First-principles data

[DD-PBE0 on HSE06 geometries] monoclinic ZrO2, C–Nb defect pair (CO–NbZr), charge -2, spin 1/2, on the O site with 4 Zr at a mean 2.21 Å, about C1 symmetry, nucleus: Nb with 1 C at 2.02 Å and 6 O at 2.10 to 2.33 Å, part of the defect and with the most spin (remark: transition-metal guests' couplings missed their lab check; much of the isotropic part may be the PAW potential's error; the PAW potential put a test molecule's isotropic part far off; the orbital term is left out, and may be large): isotropic ⁹³Nb hyperfine coupling a = -263 MHz